Simulation summary

formula, system, theory, remark, "shortest C–Mg bond length, q = 0 [Å]", "Δr(C) from the lattice site, q = 0 [Å]", "shortest C–Mg bond length, q = -1 [Å]", "Δr(C) from the lattice site, q = -1 [Å]", "shortest C–Mg bond length, q = -2 [Å]", "Δr(C) from the lattice site, q = -2 [Å]"
rutile MgF2, C replacing F, DD-RSH-CAM, this charge state isn't settled, 2.18, 0.07, 2.03, 0.14, 2.04, 0.53